Relaxed structures from a DFT study of interstitial H near the interface of amorphous HfO2 on monolayer WS2

They can include metastable forms and reference structures, such as a clean host or a free molecule. Learned potentials proposed many of the starting structures, and made any amorphous part.

A periodic cell (H17Hf92O192S64W32, net moment 1 μB), relaxed in HSE06+D3(BJ):
397
Lattice="12.6809 10.9819 0 -12.6808 10.9819 0 0 0 19.6542" pbc="T T T"
H 0.691 4.701 0.433
S -0.203 4.172 1.375
S 1.267 1.361 1.52
S 2.878 4.12 1.538
S -5.082 6.863 1.518
S -1.91 6.862 1.492
S 1.294 6.888 1.511
S 4.43 6.886 1.548
S 7.602 6.87 1.52
S -9.819 9.621 1.522
S -6.666 9.62 1.541
S -3.489 9.635 1.535
S -0.299 9.63 1.501
S 2.869 9.633 1.533
S 9.19 9.636 1.549
S -8.248 12.361 1.53
S -5.078 12.361 1.523
S 1.272 12.36 1.543
S 4.428 12.362 1.549
S 7.596 12.36 1.545
S -6.658 15.103 1.527
S -3.474 15.094 1.534
S -0.306 15.094 1.535
S 6.012 15.097 1.537
S -1.897 17.84 1.51
S 1.274 17.845 1.521
S 4.421 17.859 1.55
S -0.308 20.609 1.507
S -3.473 4.096 1.556
S 6.015 9.625 1.555
S -1.892 12.368 1.552
S 10.774 12.384 1.577
S 2.846 15.097 1.557
W -0.302 5.955 3.029
W -1.882 8.692 3.039
W -0.311 0.459 3.083
W 1.276 3.207 3.056
W -6.663 5.954 3.079
W -3.49 5.951 3.061
W 2.857 5.954 3.081
W 6.023 5.954 3.077
W -8.245 8.706 3.089
W -5.083 8.694 3.068
W 1.276 8.703 3.063
W 4.436 8.705 3.098
W 7.597 8.691 3.08
W -9.833 11.448 3.082
W -6.663 11.447 3.083
W -0.31 11.435 3.087
W 2.847 11.448 3.102
W 6.013 11.447 3.102
W 9.178 11.447 3.102
W -3.496 11.454 3.08
W -8.235 14.187 3.086
W -5.073 14.191 3.072
W -1.894 14.199 3.097
W 1.265 14.184 3.107
W 4.434 14.19 3.101
W 7.594 14.194 3.092
W -3.491 16.936 3.064
W -0.31 16.934 3.072
W 2.849 16.935 3.092
W -1.886 19.674 3.054
W 1.272 19.679 3.061
W -1.94 3.197 3.168
S 1.259 1.378 4.62
S -0.302 4.144 4.6
S 2.853 4.119 4.63
S -5.069 6.872 4.617
S -1.897 6.862 4.582
S 1.262 6.864 4.612
S 4.441 6.863 4.636
S 7.609 6.864 4.623
S -9.837 9.613 4.629
S -6.653 9.614 4.639
S -3.476 9.585 4.58
S -0.31 9.587 4.602
S 2.842 9.606 4.641
S 9.2 9.578 4.597
S 1.252 12.346 4.647
S -8.247 12.358 4.638
S -5.082 12.366 4.632
S -1.913 12.353 4.634
S -6.652 15.109 4.627
S -3.494 15.116 4.63
S -0.314 15.125 4.643
S 6.016 15.118 4.64
S -1.909 17.848 4.603
S 1.269 17.858 4.628
S 4.441 17.854 4.636
S -0.303 20.577 4.602
S -3.523 4.149 4.664
S 6.025 9.609 4.652
S 10.764 12.329 4.666
S 4.43 12.362 4.656
S 7.591 12.366 4.652
S 2.856 15.111 4.653
H -3.658 10.119 6.693
H 9.021 10.122 6.698
H -1.42 7.447 6.966
H -1.427 18.425 6.973
H -3.682 3.414 7.157
O -10.211 13.023 7.231
O 2.471 13.03 7.238
H -3.68 14.399 7.158
O -0.638 2.587 7.346
O -0.804 10.672 7.275
O 11.882 10.672 7.281
O -0.64 13.566 7.348
O -0.552 7.532 7.368
O -3.545 10.792 7.367
O 9.139 10.793 7.374
O -0.557 18.51 7.371
H 6.288 5.444 7.466
H 6.284 16.426 7.462
O 1.589 4.781 7.631
O -5.968 6.307 7.573
O 6.713 6.308 7.576
Hf -1.974 12.189 7.562
Hf 10.712 12.189 7.564
O 1.583 15.761 7.634
O 3.622 6.639 7.663
O 3.62 17.614 7.665
O -8.39 9.81 7.838
O 4.292 9.814 7.841
O -7.365 14.883 7.817
O 5.315 14.882 7.821
O -3.749 13.808 7.92
O 8.934 13.811 7.925
O -10.79 9.791 7.974
O 1.891 9.796 7.974
Hf 1.031 2.873 8.342
Hf 3.585 4.75 8.306
O -1.688 5.024 8.35
Hf -9.603 11.516 8.331
Hf 3.079 11.521 8.334
O -7.525 12.09 8.273
O 5.157 12.092 8.275
Hf 1.027 13.854 8.349
Hf 3.582 15.726 8.308
Hf -0.044 9.303 8.418
O -1.69 16.002 8.354
Hf -0.044 20.28 8.419
O -5.135 8.994 8.503
O 7.547 8.995 8.505
Hf 0.091 5.839 8.579
Hf -9.446 8.241 8.648
Hf 3.236 8.245 8.649
Hf 0.088 16.819 8.583
Hf -6.108 13.591 8.68
Hf 6.575 13.592 8.682
Hf -6.72 10.23 8.862
Hf 5.962 10.232 8.864
O 1.275 7.538 9.074
O 1.274 18.517 9.075
O 1.044 1.137 9.313
Hf -5.492 7.063 9.278
Hf 7.19 7.066 9.28
O -5.199 11.672 9.268
O 7.483 11.673 9.271
O 1.041 12.118 9.316
O -1.99 8.852 9.422
Hf -3.594 10.066 9.422
Hf 9.089 10.068 9.426
O -1.99 19.832 9.425
O -3.59 6.442 9.45
O -2.232 11.711 9.458
O 10.451 11.711 9.462
O -3.591 17.422 9.456
O 2.954 3.225 9.599
Hf -3.079 4.419 9.618
O -7.398 8.096 9.588
O 5.284 8.098 9.59
O 2.95 14.204 9.605
O -5.205 15.374 9.585
Hf -3.08 15.399 9.624
O 7.476 15.376 9.586
O 0.547 4.271 9.895
O 0.545 15.252 9.899
O 3.708 5.551 10.194
O 3.708 16.529 10.197
O -9.524 11.17 10.337
O 3.156 11.173 10.339
O 0.431 9.723 10.371
O 0.431 20.704 10.37
O -0.49 6.559 10.465
O -6.739 13.534 10.546
O 5.943 13.535 10.548
O -0.49 17.539 10.47
O -1.588 3.205 10.599
O -1.587 14.185 10.605
O 3.048 8.297 10.77
O -6.903 10.578 10.795
O 5.778 10.58 10.796
O 3.047 19.278 10.769
O -4.239 8.548 10.872
O 8.443 8.549 10.874
Hf -2.472 7.36 10.953
O -4.138 13.635 11.049
Hf -2.472 18.342 10.957
O -6.199 6.229 11.099
O 6.482 6.229 11.098
O 8.541 13.635 11.052
Hf 0.87 7.962 11.192
Hf -11.516 11.519 11.203
Hf 1.165 11.521 11.207
Hf 0.871 18.943 11.194
Hf -8.072 6.99 11.312
Hf 4.61 6.99 11.313
O -3.815 10.935 11.332
O 8.866 10.936 11.335
Hf -2.385 12.559 11.342
Hf 10.296 12.563 11.343
O -2.427 5.354 11.388
Hf -5.587 12.058 11.447
Hf 7.093 12.058 11.45
O -2.426 16.335 11.393
Hf 2.961 3.995 11.476
Hf 2.961 14.976 11.482
Hf -0.487 4.682 11.644
Hf -5.833 15.15 11.58
Hf 6.848 15.151 11.582
Hf -0.486 15.663 11.649
Hf -8.648 10.207 11.878
Hf 4.033 10.208 11.878
O 1.517 5.412 11.982
O 1.516 16.391 11.986
O 1.801 2.308 12.111
O -1.047 8.272 12.141
O 1.801 13.29 12.119
O -1.046 19.254 12.144
O -0.641 0.782 12.214
O -0.642 11.762 12.216
O 4.896 4.252 12.316
O 4.896 15.229 12.32
O -7.468 8.61 12.508
O 5.215 8.612 12.507
O -10.613 10.246 12.5
O 2.069 10.248 12.503
Hf -4.41 9.309 12.783
Hf 8.272 9.311 12.785
O -3.399 7.41 13.012
O 1.523 7.888 13.043
O -3.398 18.393 13.014
O 1.524 18.868 13.044
O -4.485 4.694 13.064
O -8.13 11.63 13.063
O 4.552 11.63 13.065
O -5.813 13.424 13.066
O 6.866 13.424 13.07
O -4.488 15.678 13.064
O 3.774 6.551 13.163
O -5.547 10.882 13.195
O 7.133 10.881 13.198
O 3.771 17.529 13.157
O -2.867 12.693 13.322
O 9.815 12.693 13.324
O -0.368 3.595 13.378
O -0.364 14.579 13.386
O -2.72 9.844 13.545
O 9.963 9.845 13.546
O 2.8 4.032 13.699
O -0.481 6.168 13.672
O 2.799 15.015 13.707
O -0.478 17.15 13.678
Hf 1.799 6.081 13.997
Hf 1.798 17.061 14.003
Hf -1.617 7.959 14.072
Hf -1.616 18.942 14.075
Hf 1.335 2.609 14.15
O -6.644 5.972 14.221
O 6.037 5.976 14.225
Hf -1.491 11.359 14.155
Hf 11.193 11.359 14.154
Hf 1.336 13.592 14.161
Hf -4.13 14.02 14.306
Hf 8.55 14.019 14.307
Hf -4.611 6.305 14.425
Hf -7.649 7.756 14.351
Hf 5.038 7.764 14.352
O -5.487 8.331 14.412
O 7.196 8.332 14.414
Hf 1.617 9.457 14.397
Hf -4.61 17.288 14.426
Hf 1.617 20.438 14.396
Hf 4.653 4.49 14.466
Hf -6.768 11.896 14.461
Hf 5.912 11.895 14.465
Hf 4.654 15.47 14.469
O -0.416 9.602 14.55
O -0.416 20.585 14.552
O -10.967 11.531 14.682
O 1.718 11.531 14.688
O -9.11 9.111 14.854
O 3.57 9.11 14.856
Hf -1.1 4.8 15.189
O -2.665 6.199 15.157
O -7.868 13.508 15.16
O 4.807 13.504 15.164
Hf -1.098 15.782 15.195
O -2.663 17.184 15.16
O 0.955 4.568 15.325
O 0.957 15.551 15.341
O -0.223 1.78 15.364
O 1.368 7.543 15.387
O -0.225 12.755 15.365
O 1.366 18.527 15.389
O -2.478 3.295 15.477
O -4.847 4.555 15.54
O 3.443 5.834 15.497
O -2.478 14.275 15.475
O -4.844 15.539 15.541
O 3.453 16.83 15.493
O -5.141 12.791 15.557
O 7.539 12.79 15.561
O -6.96 10.32 15.681
O 5.72 10.315 15.682
O -2.479 11.536 15.831
O 10.206 11.537 15.831
O -2.704 8.722 15.901
O 9.977 8.725 15.902
O 2.288 2.6 16.112
O 2.28 13.583 16.127
O -7.429 7.824 16.382
O 5.249 7.82 16.384
O -0.674 6.536 16.455
O -4.816 6.964 16.507
O 7.865 6.966 16.51
O -0.674 17.517 16.464
Hf -5.608 8.922 16.601
Hf 7.074 8.923 16.605
O -7.374 15.515 16.621
O 5.303 15.513 16.622
O -11.017 9.684 16.655
O 1.663 9.68 16.657
Hf -11.378 11.717 16.727
Hf 1.301 11.714 16.732
Hf -8.777 9.519 16.863
Hf 3.902 9.516 16.865
Hf -1.438 2.103 17.052
Hf -2.481 7.129 17.137
Hf -1.439 13.081 17.053
Hf -8.427 13.448 17.117
Hf 4.25 13.448 17.122
Hf -2.479 18.115 17.14
O -0.824 4.09 17.173
O -4.586 10.531 17.186
O 8.096 10.532 17.187
O -0.831 15.067 17.177
Hf 1.254 3.991 17.285
Hf 0.85 7.731 17.261
O -9.325 11.529 17.316
O 3.355 11.525 17.32
Hf 1.245 14.974 17.31
Hf 0.853 18.714 17.264
Hf -5.463 5.092 17.355
Hf -2.399 10.196 17.369
Hf 10.285 10.199 17.37
O -0.594 11.123 17.43
O 12.091 11.132 17.432
Hf -5.46 16.074 17.355
Hf 3.823 5.995 17.465
Hf -4.915 12.552 17.524
Hf 7.764 12.553 17.527
Hf 3.819 16.978 17.467
O 3.073 7.919 17.821
O 3.076 18.906 17.821
O 1.651 5.922 17.876
O -6.861 12.563 17.941
O 5.818 12.562 17.942
O 1.658 16.909 17.871
O 0.582 2.232 18.025
O -1.031 8.467 17.954
O 0.571 13.204 18.028
O -1.029 19.457 17.951
O 3.268 4.004 18.06
O 3.268 14.986 18.066
O -7.025 9.477 18.156
O 5.655 9.472 18.16
O -2.922 12.274 18.207
O 9.76 12.277 18.205
O -4.847 14.434 18.161
O 7.831 14.435 18.161
O -3.495 5.674 18.251
O -3.656 8.535 18.293
O 9.03 8.539 18.298
O -3.493 16.658 18.251
O -7.001 6.097 18.546
O 5.682 6.097 18.547
H -6.844 10.357 18.508
H 5.834 10.35 18.517
H -3.133 4.884 18.659
H -3.121 15.87 18.653
H -6.838 6.864 19.098
H 5.844 6.868 19.094
H -3.751 8.414 19.238
H 8.941 8.424 19.245

A periodic cell (H17Hf92O192S64W32, charge -1), relaxed in HSE06+D3(BJ):
397
Lattice="12.6809 10.9819 0 -12.6808 10.9819 0 0 0 19.6542" pbc="T T T"
S 1.206 1.286 1.541
S -0.388 4 1.536
S 2.785 4.008 1.535
S -5.133 6.776 1.527
S -1.959 6.76 1.511
S 1.212 6.757 1.502
S 4.368 6.781 1.534
S 7.55 6.779 1.517
S -9.877 9.535 1.533
S -0.361 9.529 1.505
S 2.804 9.529 1.521
S 5.962 9.528 1.547
S -8.31 12.27 1.541
S -5.136 12.266 1.527
S 1.214 12.264 1.537
S 4.374 12.267 1.539
S 7.55 12.268 1.541
S -6.728 15.005 1.523
S -3.532 15.004 1.531
S -0.362 15.004 1.531
S 5.962 15.007 1.534
S -1.95 17.754 1.514
S 1.219 17.758 1.524
S -0.362 20.521 1.519
S -3.527 4.014 1.555
S -6.722 9.527 1.551
S -3.546 9.537 1.551
S 9.139 9.545 1.556
S -1.949 12.271 1.554
S 10.726 12.284 1.58
S 2.791 15.004 1.551
S 4.366 17.768 1.55
W -0.366 0.363 3.102
W -1.956 3.128 3.139
W 1.203 3.116 3.095
W -0.369 5.844 3.061
W 2.793 5.848 3.067
W -6.717 5.862 3.08
W -3.549 5.861 3.076
W 5.965 5.859 3.067
W -8.303 8.613 3.096
W -5.141 8.601 3.082
W -1.938 8.598 3.054
W 1.216 8.595 3.057
W 4.378 8.607 3.083
W 7.541 8.599 3.078
W -0.363 11.339 3.087
W 2.791 11.349 3.091
W -9.89 11.357 3.098
W -6.72 11.355 3.091
W -3.552 11.362 3.087
W 5.96 11.352 3.093
W 9.126 11.361 3.105
W -8.303 14.097 3.097
W -5.133 14.101 3.07
W -1.949 14.108 3.092
W 1.211 14.089 3.1
W 4.38 14.095 3.092
W 7.545 14.1 3.089
W -3.546 16.845 3.064
W -0.365 16.843 3.072
W 2.794 16.841 3.089
W -1.94 19.583 3.063
W 1.217 19.587 3.071
S 1.205 1.281 4.647
S 2.799 4.037 4.643
S -5.131 6.778 4.628
S -1.956 6.772 4.605
S 1.217 6.768 4.611
S 4.38 6.767 4.62
S 7.55 6.771 4.618
S -9.892 9.518 4.64
S -6.712 9.523 4.648
S -3.533 9.497 4.594
S -0.356 9.494 4.603
S 2.787 9.506 4.628
S 5.964 9.514 4.643
S 9.141 9.49 4.602
S -8.302 12.268 4.647
S -5.138 12.28 4.635
S -1.963 12.266 4.634
S 1.203 12.251 4.641
S 4.375 12.264 4.644
S 7.533 12.274 4.649
S -6.708 15.022 4.625
S -3.55 15.024 4.625
S -0.367 15.031 4.637
S 2.803 15.014 4.646
S 5.964 15.02 4.634
S -1.962 17.753 4.609
S 1.215 17.76 4.63
S 4.384 17.756 4.636
S -0.36 20.481 4.617
S -3.563 4.05 4.653
S -0.359 4.057 4.657
S 10.714 12.258 4.66
H -3.658 10.093 6.696
H 9.005 10.1 6.695
H -1.425 7.423 6.967
H -1.42 18.434 6.981
H -3.676 14.377 7.147
H -3.692 3.405 7.161
O 2.473 13.023 7.229
O -0.795 10.656 7.27
O 11.897 10.666 7.284
O -10.209 13.019 7.251
O -0.637 13.549 7.345
O -0.639 2.571 7.361
O -0.558 7.512 7.37
O -3.536 10.768 7.367
O 9.146 10.771 7.367
O -0.549 18.514 7.376
H -6.397 16.412 7.472
H 6.292 16.414 7.475
O 1.588 4.767 7.647
O -5.964 6.297 7.584
O 6.716 6.291 7.576
Hf -1.969 12.169 7.557
Hf 10.712 12.172 7.556
O 1.592 15.758 7.628
O 3.623 6.62 7.675
O 3.626 17.613 7.668
O -8.381 9.804 7.846
O 4.293 9.812 7.828
O -7.362 14.871 7.831
O 5.323 14.877 7.824
O -3.74 13.791 7.914
O 8.924 13.798 7.926
O -10.779 9.791 7.987
O 1.891 9.791 7.968
Hf 3.585 4.731 8.324
Hf -9.593 11.513 8.345
Hf 3.083 11.515 8.33
O -7.514 12.08 8.276
O 5.162 12.087 8.276
Hf 1.031 13.85 8.339
Hf 3.592 15.724 8.31
O -1.678 15.996 8.342
Hf 1.027 2.86 8.364
O -1.686 5.006 8.36
Hf -0.042 9.285 8.416
Hf -0.031 20.283 8.435
O -5.125 8.978 8.509
O 7.553 8.988 8.495
Hf 0.091 5.825 8.592
Hf 3.234 8.242 8.634
Hf 0.097 16.818 8.579
Hf -9.435 8.237 8.658
Hf -6.095 13.578 8.68
Hf 6.583 13.584 8.685
Hf -6.708 10.218 8.866
Hf 5.964 10.221 8.861
O 1.273 7.533 9.067
O 1.284 18.515 9.078
O 1.047 1.13 9.338
Hf -5.48 7.048 9.289
Hf 7.2 7.059 9.273
O -5.187 11.657 9.267
O 7.486 11.661 9.266
O 1.055 12.117 9.31
O -1.98 8.84 9.426
Hf -3.585 10.053 9.428
Hf 9.09 10.058 9.423
O -3.58 17.417 9.446
O -1.982 19.83 9.429
O -3.578 6.432 9.462
O -2.223 11.697 9.454
O 10.449 11.701 9.454
O 2.952 3.211 9.624
Hf -3.072 4.405 9.635
O -7.387 8.086 9.595
O 5.295 8.104 9.569
O 2.957 14.204 9.6
O -5.188 15.358 9.58
Hf -3.067 15.392 9.615
O 7.481 15.376 9.592
O 0.543 4.26 9.906
O 0.552 15.249 9.892
O 3.713 5.532 10.205
O 3.723 16.526 10.197
O -9.511 11.17 10.348
O 3.169 11.166 10.334
O 0.438 9.722 10.365
O 0.45 20.701 10.385
O -0.478 6.548 10.479
O -6.723 13.52 10.544
O 5.949 13.528 10.549
O -0.484 17.535 10.463
O -1.581 3.193 10.617
O -1.579 14.179 10.596
O 3.051 8.299 10.746
O -6.889 10.565 10.797
O 5.79 10.563 10.797
O 3.059 19.272 10.777
O -4.226 8.539 10.879
O 8.443 8.538 10.869
Hf -2.459 7.349 10.965
O -4.13 13.621 11.048
O 8.55 13.626 11.039
Hf -2.466 18.337 10.955
O -6.187 6.225 11.111
O 6.483 6.214 11.079
Hf 0.877 7.962 11.193
Hf -11.501 11.531 11.234
Hf 1.177 11.518 11.199
Hf 0.877 18.935 11.198
Hf -8.06 6.983 11.323
Hf 4.615 6.998 11.288
O -3.805 10.927 11.333
O 8.868 10.925 11.331
Hf 10.305 12.543 11.342
Hf -2.376 12.553 11.337
O -2.417 5.345 11.4
Hf 7.1 12.051 11.45
O -2.417 16.328 11.382
Hf 2.972 3.983 11.505
Hf -5.579 12.047 11.454
Hf 2.973 14.973 11.48
Hf -5.821 15.139 11.579
Hf 6.859 15.143 11.589
Hf -0.476 15.661 11.644
Hf -0.477 4.667 11.669
Hf -8.635 10.201 11.883
Hf 4.047 10.206 11.884
O 1.515 5.382 12.002
O 1.531 16.392 11.977
O -1.035 8.271 12.145
O 1.812 13.289 12.111
O -1.04 19.246 12.139
O -0.641 0.765 12.211
O 1.812 2.309 12.158
O -0.63 11.759 12.207
O -7.768 15.178 12.322
O 4.907 15.233 12.319
O -7.45 8.607 12.511
O 5.197 8.594 12.52
O 2.08 10.246 12.493
O -10.592 10.252 12.517
Hf -4.395 9.305 12.791
Hf 8.273 9.301 12.786
O -3.38 7.405 13.018
O 1.541 7.882 13.036
O 4.569 11.644 13.047
O -4.464 15.665 13.049
O -3.39 18.384 13.004
O 1.535 18.87 13.045
O -4.474 4.691 13.067
O 3.761 6.512 13.085
O -8.099 11.628 13.054
O -5.8 13.416 13.07
O 6.883 13.423 13.063
O -5.53 10.876 13.205
O 7.141 10.878 13.198
O 3.788 17.531 13.174
O -2.853 12.69 13.316
O 9.82 12.684 13.316
O -0.347 3.594 13.408
O -0.356 14.571 13.375
O -2.704 9.843 13.543
O 9.966 9.831 13.543
O 2.821 4.038 13.741
O -0.467 6.169 13.685
O 2.811 15.015 13.699
O -0.469 17.139 13.653
Hf 1.8 6.066 14.013
Hf 1.812 17.063 14
Hf -1.6 7.953 14.082
Hf -1.475 11.359 14.149
Hf -1.606 18.934 14.074
Hf 1.351 2.633 14.23
O -6.629 5.975 14.229
O 6.059 5.955 14.161
Hf 11.196 11.354 14.163
Hf 1.35 13.593 14.154
Hf 4.982 7.693 14.35
Hf -4.119 14.016 14.3
Hf 8.575 14.019 14.311
Hf -4.589 6.3 14.434
Hf -7.622 7.766 14.361
O -5.467 8.326 14.419
O 7.192 8.325 14.403
Hf 1.63 9.461 14.388
Hf -4.604 17.285 14.411
Hf 1.631 20.441 14.407
Hf 4.683 4.473 14.456
O -0.404 9.607 14.549
Hf -6.758 11.89 14.473
Hf 5.924 11.906 14.459
Hf 4.665 15.478 14.472
O -0.404 20.577 14.541
O -10.939 11.533 14.709
O 1.731 11.542 14.674
O 3.585 9.121 14.843
O -9.095 9.104 14.86
O -2.656 17.169 15.143
Hf -1.054 4.796 15.224
O -2.645 6.199 15.168
O -7.884 13.487 15.168
O 4.815 13.511 15.159
Hf -1.089 15.777 15.176
O 0.965 15.551 15.328
O -0.229 1.749 15.36
O 0.985 4.581 15.371
O 3.55 5.965 15.415
O 1.368 7.567 15.371
O -0.211 12.762 15.361
O 1.387 18.521 15.386
O -2.458 3.293 15.466
O -4.831 4.552 15.544
O -2.467 14.271 15.47
O -4.837 15.534 15.525
O 3.454 16.812 15.505
O -5.136 12.793 15.558
O 7.547 12.796 15.555
O -6.946 10.302 15.678
O 5.725 10.349 15.692
O -2.463 11.538 15.824
O 10.178 11.532 15.819
O -2.698 8.722 15.896
O 9.984 8.708 15.893
O 2.293 13.593 16.12
O 2.258 2.587 16.216
O -7.413 7.814 16.393
O 5.267 7.829 16.368
O -0.665 17.528 16.415
O -0.66 6.55 16.475
O -4.805 6.957 16.511
O 7.873 6.955 16.489
Hf -5.588 8.917 16.617
Hf 7.079 8.914 16.57
O 1.676 9.702 16.638
O -7.359 15.532 16.572
O 5.319 15.511 16.625
O -11.005 9.66 16.663
Hf -11.38 11.697 16.75
Hf 1.309 11.727 16.723
Hf -8.767 9.511 16.874
Hf 3.928 9.549 16.854
Hf -1.433 13.088 17.048
Hf -1.431 2.083 17.053
Hf -2.468 7.132 17.143
Hf -8.449 13.448 17.124
Hf 4.264 13.458 17.121
Hf -2.47 18.099 17.131
O -0.841 4.071 17.194
Hf 0.877 7.762 17.247
O -4.573 10.54 17.174
O 8.089 10.524 17.173
O -0.823 15.079 17.165
O -9.319 11.503 17.345
O 3.361 11.545 17.324
Hf 1.253 14.98 17.299
Hf -5.462 16.075 17.34
Hf 0.854 18.707 17.26
Hf -5.442 5.084 17.36
Hf 3.837 6.034 17.425
Hf -2.388 10.197 17.36
Hf 10.269 10.187 17.36
O -0.583 11.135 17.427
O 12.075 11.056 17.381
Hf 1.219 3.992 17.537
Hf 7.774 12.542 17.52
Hf -4.92 12.556 17.525
Hf 3.834 16.977 17.473
O 1.741 5.998 17.724
O 3.115 7.981 17.829
O 3.093 18.897 17.834
O -6.862 12.554 17.933
O 5.829 12.575 17.946
O 1.658 16.91 17.871
O 0.495 2.132 18.032
O -1.043 8.49 17.953
O 0.579 13.216 18.023
O -1.029 19.404 17.97
O 3.339 4.045 18.055
O 5.681 9.464 18.149
O 3.276 14.991 18.069
O -7.008 9.488 18.16
O 9.762 12.242 18.209
O -2.917 12.287 18.2
O -4.857 14.437 18.158
O 7.86 14.424 18.155
O -3.49 16.647 18.241
O -3.479 5.672 18.257
O -3.676 8.538 18.278
O 9.025 8.523 18.279
O 5.699 6.113 18.527
H 5.879 10.335 18.512
H -6.841 10.381 18.489
H -3.089 4.883 18.64
O -6.984 6.084 18.553
H -3.129 15.857 18.647
H -6.816 6.842 19.116
H 5.868 6.897 19.052
H 8.931 8.417 19.227
H -3.768 8.452 19.228
H 1.007 4.314 19.424
